DFT results

- Ca<sub>2</sub>NBr (R-3m, #166): r²SCAN mean on site force constant (Ca) 111 N/m, mean on site force constant (N) 112 N/m, mean on site force constant (Br) 59 N/m
- SrCu<sub>3</sub>Ru<sub>4</sub>O<sub>12</sub> (Im-3, #204): r²SCAN mean on site force constant (Sr) 132 N/m, mean on site force constant (Cu) 250 N/m, mean on site force constant (Ru) 398 N/m, mean on site force constant (O) 197 N/m
- double perovskite Ca<sub>2</sub>InTaO<sub>6</sub>: r²SCAN mean on site force constant (Ca) 123 N/m, mean on site force constant (In) 280 N/m, mean on site force constant (Ta) 495 N/m, mean on site force constant (O) 194 N/m
- Sr<sub>4</sub>TiRuO<sub>8</sub> (Cmmm, #65): r²SCAN mean on site force constant (Sr) 109 N/m, mean on site force constant (Ti) 297 N/m, mean on site force constant (Ru) 539 N/m, mean on site force constant (O) 160 N/m
- KCr(C<sub>2</sub>O<sub>4</sub>)<sub>2</sub>·2H<sub>2</sub>O (C2/m, #12): r²SCAN+U mean on site force constant (K) 25 N/m, mean on site force constant (Cr) 447 N/m, mean on site force constant (H) 235 N/m, mean on site force constant (C) 862 N/m, mean on site force constant (O) 461 N/m
- B2 FeSi: r²SCAN mean on site force constant (Fe) 273 N/m, mean on site force constant (Si) 209 N/m
- BaSm2PdO5 (P4/mbm): r²SCAN mean on site force constant (Ba) 81 N/m, mean on site force constant (Sm) 219 N/m, mean on site force constant (Pd) 394 N/m, mean on site force constant (O) 162 N/m
- Sr<sub>2</sub>LuNbO<sub>6</sub> (P2<sub>1</sub>/c, #14): r²SCAN mean on site force constant (Sr) 106 N/m, mean on site force constant (Lu) 265 N/m, mean on site force constant (Nb) 444 N/m, mean on site force constant (O) 173 N/m
- CoVO<sub>4</sub> (C2/m, #12): r²SCAN+U mean on site force constant (Co) 492 N/m, mean on site force constant (V) 584 N/m, mean on site force constant (O) 289 N/m
- Co<sub>2</sub>NbGa (Fm-3m, #225): r²SCAN mean on site force constant (Co) 140 N/m, mean on site force constant (Nb) 230 N/m, mean on site force constant (Ga) 149 N/m
- Cs<sub>3</sub>Cu<sub>2</sub>Br<sub>5</sub> (Pnma, #62): r²SCAN+rVV10 mean on site force constant (Cs) 27 N/m, mean on site force constant (Cu) 66 N/m, mean on site force constant (Br) 51 N/m
- NbO2I (Pnma): r²SCAN+rVV10 mean on site force constant (Nb) 441 N/m, mean on site force constant (O) 238 N/m, mean on site force constant (I) 74 N/m
- Sr<sub>2</sub>LaSbO<sub>6</sub> (P2<sub>1</sub>/c, #14): r²SCAN mean on site force constant (Sr) 104 N/m, mean on site force constant (La) 224 N/m, mean on site force constant (Sb) 558 N/m, mean on site force constant (O) 164 N/m
- Mn3Pd5 (Cmmm): r²SCAN mean on site force constant (Mn) 104 N/m, mean on site force constant (Pd) 130 N/m
- Nb3Al2C (P4132): r²SCAN mean on site force constant (Nb) 234 N/m, mean on site force constant (Al) 141 N/m, mean on site force constant (C) 237 N/m
- YScSi<sub>2</sub>O<sub>7</sub> (C2, #5): r²SCAN mean on site force constant (Y) 250 N/m, mean on site force constant (Sc) 260 N/m, mean on site force constant (Si) 720 N/m, mean on site force constant (O) 308 N/m
- CaSn<sub>2</sub>O<sub>3</sub> (Pnma, #62): r²SCAN+rVV10 mean on site force constant (Ca) 139 N/m, mean on site force constant (Sn) 205 N/m, mean on site force constant (O) 159 N/m
- Mg<sub>2</sub>Al<sub>2</sub>Se<sub>4</sub>S (P-3m1, #164): r²SCAN+rVV10 mean on site force constant (Mg) 80 N/m, mean on site force constant (Al) 174 N/m, mean on site force constant (Se) 132 N/m, mean on site force constant (S) 85 N/m
- ordered Fe<sub>3</sub>Ge<sub>0.5</sub>Si<sub>0.5</sub> (P4/mmm, #123): r²SCAN mean on site force constant (Fe) 160 N/m, mean on site force constant (Ge) 157 N/m, mean on site force constant (Si) 143 N/m
- Zn<sub>2</sub>Si<sub>2</sub>AsP<sub>3</sub> (C2, #5): r²SCAN mean on site force constant (Zn) 116 N/m, mean on site force constant (Si) 238 N/m, mean on site force constant (As) 198 N/m, mean on site force constant (P) 207 N/m
- CuAu-ordered GaAs<sub>0.5</sub>P<sub>0.5</sub> (P-4m2, #115): r²SCAN mean on site force constant (Ga) 162 N/m, mean on site force constant (As) 194 N/m, mean on site force constant (P) 191 N/m
- Rb<sub>2</sub>NaPaTe<sub>4</sub> (P2/m, #10): r²SCAN+rVV10 mean on site force constant (Rb) 30 N/m, mean on site force constant (Na) 25 N/m, mean on site force constant (Pa) 172 N/m, mean on site force constant (Te) 68 N/m
- Ba<sub>3</sub>MnSb<sub>2</sub>O<sub>6</sub> (P-3m1, #164): r²SCAN+U mean on site force constant (Ba) 85 N/m, mean on site force constant (Mn) 125 N/m, mean on site force constant (Sb) 233 N/m, mean on site force constant (O) 114 N/m
- Ca<sub>3</sub>Al<sub>2</sub>N<sub>4</sub> (Pnna, #52): r²SCAN mean on site force constant (Ca) 122 N/m, mean on site force constant (Al) 363 N/m, mean on site force constant (N) 217 N/m